Mo2NiTi3 (P4/mmm)
functional: PBEsol
phonon-limited resistivity at 300 K: 29.6 μΩ cm

Ag2GePbSr (Imm2)
functional: HSE06
computed band gap: 0.00 eV

Nb5Pb (Cmmm)
functional: PET-OMAD-S (machine-learned potential)
energy of formation: 0.08 eV/atom

A15 Mo3Ge (Pm-3n)
functional: vdW-DF-cx
volume: 14.8 Å³/atom

Ca2CdSe3 (Immm)
functional: LDA
bulk modulus: 51 GPa

LuAu4 (I4/mmm)
functional: vdW-DF-cx
energy of formation: -0.44 eV/atom

HgPb2Sn2Te5 (Cm)
functional: SevenNet-l3i5 (machine-learned potential)
energy of formation: -0.29 eV/atom

Co2VZn (P4/mmm)
functional: PBEsol
lowest optical phonon at the zone centre (negative if imaginary): 177.8 cm⁻¹